ωB97M-V/SMD//B3LYP-D4 gives aqueous Si(OH)3-OSi(OSiH3)3 (before any attack on the bond shown by the dash) a Si-O Wiberg bond order (bond to the leaving group) of 0.70, an intrinsic atomic orbital charge on the central Si of 1.96 e, an intrinsic atomic orbital charge on the leaving O of -1.02 e, a HOMO energy of -11.056 eV and a LUMO energy (may be a diffuse state) of 0.584 eV.
DFT-PBEsol gives the step edge parallel to [1-11] between (110) terraces of cubic nickel monoaluminide (Pm-3m, cubic) (unreconstructed monatomic step, vicinal (4 3 -1) surface, terrace width 8.2 Å, averaged over Ni atoms with coordination number 10 (cutoff 2.98 Å)) an outward displacement from the bulk site (normal to the vicinal surface) of -0.12 Å, a mean change in its bond lengths from the bulk of -2.0 % and a centre of its occupied d states (relative to the Fermi level) of -1.99 eV.
r2SCAN on HSE06 geometries gives the point defect N_O in polar orthorhombic hafnia (Pca2_1, orthorhombic) (charge +2, spin 1/2, on the O site with 3 Hf at a mean 2.10 Å, about C1 symmetry, nucleus: O with 3 Hf at 2.05 to 2.14 Å, 2.54 Å from the atom with the most spin) (remark: the electron may be partly the host's own) a quadrupole coupling eQVzz/h of ¹⁷O of 1.65 MHz and a net spin on the atom (in its Voronoi cell) of 0.040 electrons.
PBEsol + Boltzmann transport with a constant mean free path predicts that A15 V3Ir (r²SCAN geometry) (remark: the same calculation in r2SCAN missed its lab check; the mean Hall coefficient's sign depends on the scattering that is assumed) has an ordinary weak-field Hall coefficient at 295 K (negative if electron-like) of -1.18 ×10⁻¹⁰ m³/C.
DFT-r2SCAN predicts that an N dangling bond (backed by three Ga) with added H near the interface of Al2O3 on GaN(0001) (1.3 Å inside GaN from interface 2, Al2O3/GaN on the (000-1) N face) (remark: one site in one model; a lower structure may be missing; not checked against measurements) has a passivation reaction energy (negative if exothermic) exchanging atoms with H2 molecules (Fermi level at mid-gap of GaN) of -2.07 eV.
HSE06 at r2SCAN's lattice predicts that C on Al's site next to interstitial O in alpha-Al2O3 (R-3c) (charge +2, C1 symmetry, local vibrational mode: the highest of 5) (remark: its lab check passed, but had no case like this) has a harmonic wavenumber of 1195 cm-1.
ωB97M-V/C-PCM//B3LYP-D4 predicts that the aqueous Si(OSiH3)2(OH)-NHSiH3 + H3PO4 reaction (Si–N cleavage, silicon oxynitride cluster model) (3 additional explicit H₂O, etchant at 1 mol L⁻¹, associative reaction path) (remark: this method missed its lab check; the change with temperature is unreliable; ωB97M-V's Si-N barriers are far below those from measured etch rates) has a log10 of the Eyring rate per bond in s⁻¹ (80 °C, 1 mol/L of etchant) of 4.8 and a log10 of the Eyring rate per bond in s⁻¹ (160 °C, 1 mol/L of etchant) of 4.4.
DFT (LDA) gives the tetragonal polymorph of Hf0.5Zr0.5O2 (P42/nmc) with germanium replacing 6.25% of the host cations (polar-phase (111) in-plane lattice, ε∥ = +2%, this phase in its lowest-energy epitaxial orientation, single quasirandom Hf15Zr15Ge2O64 supercell) (remark: the same calculation in r2SCAN+rVV10 missed its lab check; the tetragonal cell is distorted, and is tetragonal only on average) a mean static permittivity (at fixed strain) of 31.3, a static permittivity normal to the film (at fixed strain, with its fourfold axis at about 55° to the film's normal) of 27.1, a lowest principal static permittivity (at fixed strain) of 20.3, a middle principal static permittivity (at fixed strain) of 31.6 and a highest principal static permittivity (at fixed strain) of 42.0.